r2SCAN meta-GGA predicts that a substitutional Gd impurity at the La site in La2Ir4Sn3Sb (space group C222) (1 out of 6) has a D(E) averaged from about 0.4 eV below to about 0.4 eV above E_F of 0.447 states/eV per atom, a spin polarization around the Fermi energy of 0.21 %, a total magnetic moment per cell of 7.139 μB and a maximum atom-resolved spin moment of 7.154 μB.

BEEF-vdW predicts that a neutral Sr-on-La antisite in SrLa2Ni9 (space group R-3m) (36-atom cell) has a D(E) averaged from about 0.4 eV below to about 0.4 eV above E_F of 0.899 states/eV per atom, a spin polarization around the Fermi energy of -19.35 % and a maximum atom-resolved spin moment of 0.249 μB.

HISS predicts that a substitutional Nb impurity at the Pt site in PtCu3 (space group Pm-3m) (1 out of 8) has a D(E) averaged from about 0.4 eV below to about 0.4 eV above E_F of 0.244 states/eV per atom.

r2SCAN meta-GGA predicts that a substitutional Hf impurity at the Ta site in TaNbSi3C5 (space group P3m1) (1 out of 4) has a D(E) averaged from about 0.4 eV below to about 0.4 eV above E_F of 0.287 states/eV per atom.

AM05 predicts that Au4GeSb3 (space group Pm-3m) has a D(E) averaged from about 0.4 eV below to about 0.4 eV above E_F of 0.445 states/eV per atom.

r2SCAN meta-GGA predicts that Cd substituting for Mn (4-fold site) in CuMn5S8 (space group I-4m2) (1 in 10) has a D(E) averaged from about 0.4 eV below to about 0.4 eV above E_F of 0.397 states/eV per atom, a spin polarization around the Fermi energy of 96.25 %, a total magnetic moment per cell of 25 μB and a maximum atom-resolved spin moment of 4.061 μB.

GGA-PBEsol predicts that a neutral Rh vacancy (site 1 of 3) in Sr2Rh4InAs3 (space group P-4m2) (30-atom cell) has a D(E) averaged from about 0.4 eV below to about 0.4 eV above E_F of 0.565 states/eV per atom.

GGA-PBEsol predicts that a substitutional Si impurity at the Fe site in L12 FePt3 (1 out of 8) (remark: not the ground state) has a D(E) averaged from about 0.4 eV below to about 0.4 eV above E_F of 1.052 states/eV per atom, a spin polarization around the Fermi energy of -35.43 %, a total magnetic moment per cell of 30.05 μB and a maximum atom-resolved spin moment of 3.207 μB.

HSEsol predicts that neutral interstitial Ti in TiTe (space group P4/nmm) (simulation box of 32 atoms) has a D(E) averaged from about 0.4 eV below to about 0.4 eV above E_F of 0.518 states/eV per atom.

r2SCAN meta-GGA gives a substitutional Y impurity at the Zr site in Zr2Pd9Cu (space group P4/mmm) (1 out of 4) a D(E) averaged from about 0.4 eV below to about 0.4 eV above E_F of 0.651 states/eV per atom.

r2SCAN meta-GGA predicts that Co7Ga (space group Fm-3m) has a D(E) averaged from about 0.4 eV below to about 0.4 eV above E_F of 0.781 states/eV per atom, a spin polarization around the Fermi energy of -64.59 % and a maximum atom-resolved spin moment of 1.918 μB.

HSEsol predicts that Ti2TaAlC2 (space group P-3m1) has a D(E) averaged from about 0.4 eV below to about 0.4 eV above E_F of 0.264 states/eV per atom, a shear modulus (VRH average) of 158.8 GPa, an E_Hill of 377.8 GPa, a C11 of 429.4 GPa, a C12 of 89.25 GPa and a C13 of 105.9 GPa.

HSEsol predicts that Mg4PtSi2 (space group R-3m) has a D(E) averaged from about 0.4 eV below to about 0.4 eV above E_F of 0.299 states/eV per atom.

r2SCAN meta-GGA gives Mo substituting for Ti in TiNbSi2As2 (space group P4mm) (1 in 4) a D(E) averaged from about 0.4 eV below to about 0.4 eV above E_F of 0.269 states/eV per atom.

GGA-PBEsol gives Ti2NbAl9 (space group I4/mmm) a D(E) averaged from about 0.4 eV below to about 0.4 eV above E_F of 0.359 states/eV per atom.

r²SCAN+D3(BJ)-ATM predicts that a substitutional Si impurity at the Ge site (next to 1 Ge, 3 Pd and 5 Zr) in Zr2PdGe2 (space group C2/m) (1 out of 12) has a D(E) averaged from about 0.4 eV below to about 0.4 eV above E_F of 0.442 states/eV per atom.

BEEF-vdW gives ZrTi6N7 (space group I4/mmm) a D(E) averaged from about 0.4 eV below to about 0.4 eV above E_F of 0.450 states/eV per atom.

HSE06 hybrid DFT predicts that a substitutional Ti impurity at the vanadium site (site 2 of 2) in V4InC2As (space group P-6m2) (1 out of 16) has a D(E) averaged from about 0.4 eV below to about 0.4 eV above E_F of 0.423 states/eV per atom.

r²SCAN+SOC gives a neutral C interstitial defect in YGa6Al (space group P4/mmm) (simulation box of 64 atoms) a D(E) averaged from about 0.4 eV below to about 0.4 eV above E_F of 0.367 states/eV per atom.

HSE03 predicts that Sr2AgGa3Ge4 (space group P-4m2) has a D(E) averaged from about 0.4 eV below to about 0.4 eV above E_F of 0.271 states/eV per atom.

HSE12s predicts that neutral interstitial Al in LaGa3Al (space group I4mm) (simulation box of 25 atoms) has a D(E) averaged from about 0.4 eV below to about 0.4 eV above E_F of 0.375 states/eV per atom.

HSE06 hybrid DFT predicts that a neutral Al-on-As antisite defect (site 2 of 2) in GaAl2N2As (space group P1) (simulation box of 24 atoms) has a D(E) averaged from about 0.4 eV below to about 0.4 eV above E_F of 0.061 states/eV per atom.

GGA-PBEsol gives Hf substituting for Mo in Nb2MoCu (space group P4/mmm) (1 in 8) a D(E) averaged from about 0.4 eV below to about 0.4 eV above E_F of 0.798 states/eV per atom.

rev-vdW-DF2 gives a neutral Te vacancy (4-fold site) in Sc4AsTe4 (space group C2/m) (27-atom cell) a D(E) averaged from about 0.4 eV below to about 0.4 eV above E_F of 0.504 states/eV per atom.